{"compound": "Ca4RuO6", "space_group": "#167", "system": "uniaxially strained by -1.6% along [0001]", "method": "r2SCAN", "volume [Å³ per atom]": 12.7}
{"compound": "Ca2SnPbAsP", "space_group": "#99", "system": "(001) plane strained biaxially by +3%", "method": "PET-OMat-S (machine-learned potential)", "volume [Å³ per atom]": 29.3}
{"compound": "NbPt4S6Se4", "space_group": "#156", "system": "+2.4% strain along the [11-20] axis, no transverse cell relaxation", "method": "PBEsol+DMFT", "calculated band gap [eV]": 0.00}
{"compound": "TiCo6Ge6", "space_group": "#191", "system": "uniaxially strained by -1% along [11-20]", "method": "r2SCAN", "calculated band gap [eV]": 0.00}